Computed values

P-4m2 Si3Ge with 7.5×10²⁰ Al atoms/cm³ occupying 6.25% of the Ge positions, ordered-alloy model without spin-orbit coupling, periodic arrangement of neutral dopant atoms, undoped bulk r2SCAN cell dimensions by r2SCAN (remark: the same calculation in HSE06 missed its lab check) → theoretical change in E_g with doping (host-like valence edge to host-like conduction edge) -0.023 eV
isolated neutral Y–Pd diatomic system, lowest-lying state found, measured from the free-atom dissociation limit by scalar-relativistic Hartree-Fock (remark: not checked against measurements) → V(r = 0.7 Å) 889.9 eV, V(r = 0.8 Å) 535.2 eV, V(r = 0.9 Å) 318.9 eV, V(r = 1 Å) 192.8 eV, V(r = 1.1 Å) 118.8 eV, V(r = 1.2 Å) 74.22 eV
CH3C(O)CHC(CH2)O adsorbed on the Ni (111) facet by rev-vdW-DF2 (remark: this method missed its lab check) → formation energy E_f with respect to gaseous CH4, H2O and H2 4.73 eV
CH3CH2CH(ads) → CH3CH2C(ads) + H(ads) on Al3Sc(111) with mixed Al/Sc termination by rev-vdW-DF2 → transition-state C–H bond length for the bond being broken 1.71 angstrom, modulus of the imaginary harmonic frequency of the transition structure on a rigid slab 1008 cm⁻¹, net charge on the adsorbate at the saddle point (Bader partitioning) -1.92 e, zero-point energy correction to the forward activation energy -0.17 eV
tetragonal perovskite barium metatitanate, Zn interstitial by DD-RSH-CAM (remark: the perfect host is probably unstable at 0 K; a lower state may be missing; this method missed its lab check on levels) → full width at half maximum of the emission band at 300 K for hole capture at charge +1 0.73 eV
dissociative electron capture by gaseous VO(OH)2 to form the VO(OH)⁻ anion and neutral OH by CCSD(T)//ωB97X-D3(BJ) (remark: not checked against measurements; some of this molecule's thresholds have a large triples correction) → E_th (thermochemical, 0 K) 3.67 eV
gas-phase reaction MoOF4 + SiH3NHSiH3 → MoO(N(SiH3)2)F3 + HF, second reactant: a molecular model of an imide bridge; surface modeled: silicon nitride by transition-state theory with Eckart tunneling on PW6B95-D3(BJ)//ωB97X-D3(BJ) (ωB97X-V for some structures) (remark: not checked against measurements) → log10 of the high-pressure-limit rate constant (cm³ molecule⁻¹ s⁻¹) at 100 °C -22.0, log10 of the high-pressure-limit rate constant (cm³ molecule⁻¹ s⁻¹) at 200 °C -20.6, log10 of the high-pressure-limit rate constant (cm³ molecule⁻¹ s⁻¹) at 300 °C -19.7, log10 of the high-pressure-limit rate constant (cm³ molecule⁻¹ s⁻¹) at 400 °C -18.9
diamond cubic Si in Fd-3m, interstitial N, charge 0, spin 1/2, about Cs symmetry, nucleus: Si with 4 Si at 2.33 to 2.36 Å, 3.72 Å from the atom with the most spin, mean of 2 alike by r2SCAN on HSE06 geometries (remark: the isotropic part lacks core polarization) → ²⁹Si a_iso -24.4 MHz, anisotropic HF interaction constant b for ²⁹Si (defined by A∥ = a + 2b) -3.39 MHz